DFT results

Calculations on Mg on Al's site next to Ti on Al's site in wurtzite AlN [P63mc] (charge -1, spin 1/2, about Cs symmetry, nucleus: N with 2 Al at 1.84 Å, 1 Ti at 1.90 Å and 1 Mg at 2.07 Å, 1.9 Å from the atom with the most spin) with DD-PBE0 on HSE06 geometries yield an a_iso(¹⁴N) of -3.54 MHz, a ¹⁴N dipolar HFCC A_dip (A∥ = A_iso + 2A_dip) of -0.47 MHz, a CQ(¹⁴N) of -0.80 MHz and a Voronoi spin population of the atom of -0.008 electrons.